{"formula": "SnScO", "sg": "P4/nmm", "case": "(102) face", "xc": "DFT (r2SCAN)", "adsorption energy of whole NH3 in r2SCAN [eV]": -1.26}
{"formula": "SnNb₂B", "sg": "P6₃/mmc", "case": "(0001) face", "xc": "DFT (r2SCAN)", "adsorption energy of H by r2SCAN [eV]": -1.288}
{"formula": "ZnMg₂O₃", "sg": "P-3m1", "case": "ion: Ni2+, site: Zn", "xc": "NEVPT2", "energy of Ni²⁺'s ³T2 band [eV]": 1.13, "energy of Ni²⁺'s ³T1(F) band [eV]": 1.90, "energy of Ni²⁺'s ³T1(P) band [eV]": 3.45}
{"formula": "InNaS₂", "sg": "R-3m", "xc": "DFT (r2SCAN)", "electronic permittivity by r2SCAN": 5.36}
{"formula": "MoCuGe24Si32P6", "sg": "P1", "xc": "DFT (r2SCAN)", "volume [Å³ per atom]": 20.9}
{"formula": "Y₄GeS₃", "sg": "R-3m", "case": "(01-15) face", "xc": "DFT (r2SCAN)", "work function [eV]": 3.22}
{"formula": "Pd₂Te", "sg": "Pnma", "case": "(001) face", "xc": "RPBE", "adsorption energy of H by RPBE [eV]": 0.14, "adsorption energy of OOH by RPBE [eV]": 4.337, "adsorption energy of H less that of OOH by RPBE [eV]": -4.20}
{"formula": "GaZrRh₂", "sg": "I4/mmm", "xc": "DFT (r2SCAN)", "net magnetic moment [μB per atom]": 0.00}